crystal	symmetry	case	method	remark	computed direct gap Eg,dir [eV]	observed
Cs4TlI4Cl	I4	-	HSE06	-	4.682	-
BaCaAgBi	F-43m	-	HSE06	-	0.620	-
RbTe	Pbam	-	OFR2	-	1.115	-
GaAlN2	Pmmn	-2% biaxial strain in the (100) plane	MN12-SX	-	4.234	-
LiLa2NbO6	P21/c	+1% biaxial strain in the (001) plane, other dimensions held	HISS	-	5.929	-
B8 BaO	-	-	sX-LDA	-	3.559	BaO (NaCl type, Fm-3m): smallest direct gap 3.98 eV (single crystal, 2 K, direct gap at X point)
ZnSnF6	R-3	-3% biaxial strain in the (0001) plane	r2SCAN	-	4.660	-
La2Se3	P21/m	-	PBEsol	-	1.409	La2Se3 (I-43d): band gap 2.3 eV
CaPbTi2O6	P4mm	-	HSE06	doubtful: it relaxed to a cell whose proportions differ from the given one's by over 8%	4.598	-
Al2BPAs2	P3m1	+0.5% biaxial strain in the (0001) plane	PBEsol	-	0.278	-
Au2ZnGeTe4	I-4	-	HISS+SOC	-	0.202	-
Sc2InGaN4	P3m1	-0.8% uniaxial strain along [0001]	HSE06	-	2.479	-
SrI2	P-62m	on the lattice of BaI2	PBEsol	-	2.980	-
ScInS2	R3m	-	r2SCANh	-	2.340	-
Sr2SnI6	C2/m	+1.5% biaxial strain in the (001) plane	r2SCAN50	-	5.293	-
AlTe	R-3m	-	GW (G₀W₀@PBEsol)	-	2.428	-